DFT results

YCuZn6 [R-3m] by r²SCAN => electron occupation of the 4d subshell per yttrium atom 2.8, occupied Y 4d band center relative to the Fermi level -1.86 eV, electron occupation of the 3d subshell per copper atom 9.8, occupied Cu 3d band center relative to the Fermi level -3.43 eV, electron occupation of the 3d subshell per zinc atom 10, occupied Zn 3d band center relative to the Fermi level -7.67 eV
Sc2O2S (scandium oxysulphide) [P6_3/mmc, #194] by r²SCAN => abs(CQ) for O 1.11 MHz, frequency of the uppermost O NQR line 0.332 MHz, EFG Vzz (S) 1.80 ×10²¹ V/m², quadrupole asymmetry parameter for sulfur 0.00, abs(CQ) for S 3.01 MHz, frequency of the uppermost S NQR line 1.51 MHz
La3SbN2 [Pmmn, #59] by r2SCAN shifted to the HSE06 gap with spin–orbit coupling => refractive index for 589 nm light polarised parallel to the a-axis 3.60, refractive index at 589 nm for light polarized along b 3.80, c-axis refractive index at 589 nm 3.87
BaYPd10 [Pmmm, #47] by r²SCAN => average Bader volume of Ba 23.5 Å^3, average Bader volume of Y 15.7 Å^3, average Bader volume of Pd 18.3 Å^3